Crystal  Case  Theory  Remark  Thermochemical onset at 0 K [eV]
gas-phase dissociative ionization e⁻ + CrCpF → CrCp + F⁺ + 2 e⁻  -  ωB97M-V//ωB97X-D3(BJ)  not checked against measurements  23.10
gas-phase ion-pair formation e⁻ + BCl2(hmds) → BCl2⁻ + hmds⁺ (rearranged) + e⁻  hmds: bis(trimethylsilyl)amido  r2SCAN-D4//ωB97X-D3(BJ)  not checked against measurements  9.90
the gas-phase dissociative ionization e⁻ + InMe(NEt2) → In(NEt2) + CH3⁺ + 2 e⁻  -  CCSD(T)//ωB97X-D3(BJ)  not checked against measurements  10.53
gas-phase dissociative ionization e⁻ + SnEt2Cl2 → SnEt2Cl⁺ + Cl + 2 e⁻  -  CCSD(T)//ωB97X-D3(BJ)  not checked against measurements  10.86